Simulation summary

Q: What does HSE06 ΔSCF on r²SCAN+rVV10 geometries give for an N atom (bonded to 2 C and Zr; one of 2 alike) of intact adsorbed Zr(NMe2)4 on hydroxyl-covered monoclinic HfO₂(-111) with OH densities of 2.3 nm⁻² (terminal) and 2.3 nm⁻² (bridging) (coverage = 0.76/nm2) (remark: not checked against measurements; at best metastable, as a reacted form is lower)?
A: The binding-energy shift of the N 1s photoelectron peak relative to the N site bonded to 2 C and Zr in the gas-phase TDMAZ precursor is -0.17 eV.

Q: What does PBEsol on r²SCAN geometries give for Cr on Al's site in Al3Sc (Pm-3m) (remark: not checked against measurements)?
A: The E_sol(Cr), μ_Cr = E_bulk(Cr), μ_Al = E_bulk(Al) is 1.25 eV.

Task: estimate the rev-vdW-DF2//r²SCAN+rVV10 result for the reaction O-H* + ZrCl4 → O-ZrCl3* + HCl on amorphous SiO2 with 4.1 OH per nm² (1.45 nm² cell) (remark: r2SCAN+rVV10 missed its lab check on barriers; one patch of a glass that a learned potential made; the slab has a lower form).
Answer: ΔE‡ (from the adsorbed state) 0.58 eV and transition-state level, with the zero of energy at the separated reactants -0.46 eV

Task: estimate the DD-r²SCAN result for In on Si's site next to a vacancy of Si in diamond cubic Si (Fd-3m) (in its lowest form at each charge) (remark: the spin is unsure).
Answer: ε(0/-) − Ev 0.57 eV, pressure coefficient of the (0/-1) charge transition level with respect to the valence band edge 1 meV/GPa and pressure coefficient of the depth of the (0/-1) charge transition level below the conduction band edge -18 meV/GPa

Task: estimate the LAK on r²SCAN geometries result for an O atom (bonded to 1 Ga and 2 Zn; 3.40 Å from the defect) at interstitial H (charge -1; as H on metal; nearest metals Zn at 1.7 Å, Zn at 1.8 Å, Ga at 3.3 Å, In at 3.5 Å and In at 3.6 Å) in low-density amorphous structure of InGaZnO₄ at 5.24 grams per cubic centimetre (remark: such values missed their lab check; a learned potential made the glass; usually not the lowest form at this charge; includes a lasting rearrangement of the glass).
Answer: NQCC C_Q for ¹⁷O 3.93 MHz

Q: What does DFT (r2SCAN) give for an O vacancy in a stack of amorphous SiO2 between Ru(0001) electrodes with 1.1 more O per nm² (6.0 Å from the electrode's outer plane at interface 1, in the amorphous SiO2, at a site bonded to 2 Si, 10.5×10¹³ per cm²) (remark: one site in one model; not checked against measurements)?
A: The defect formation energy for electrons exchanged with the electrode Fermi level, with respect to O₂ molecules is 5.16 eV, the E_scav(O), this site → interstitial in the electrode interior (negative = exothermic) is 6.11 eV and the energy to move O from this site to the nearer interface (negative if favorable) is 1.96 eV.

Q: What does optB88-vdW//rev-vdW-DF2 give for RuO(CH₃)F₃ on Ru(0001) (remark: the same calculation in rev-vdW-DF2 missed its lab check)?
A: The formation energy w.r.t. Ru(s) + CH₄(g) + HF(g) + H₂O(g) + H₂(g) is 0.24 eV.

Task: estimate the harmonic transition-state theory on optB88-vdW//rev-vdW-DF2 result for the reaction H₂* + F* → HF* + H* on Mo(111) (remark: the same calculation in rev-vdW-DF2 missed its lab check on barriers; only an estimate, as no saddle converged).
Answer: log10 of the forward rate constant in s⁻¹ at 200 °C, per site at unit coverages 5.2, log10 of the forward rate constant in s⁻¹ at 300 °C, per site at unit coverages 6.6, log10 of the forward rate constant in s⁻¹ at 400 °C, per site at unit coverages 7.6 and base-10 logarithm of the per-site reverse rate constant in s⁻¹ at 300 °C and unit coverages 12.8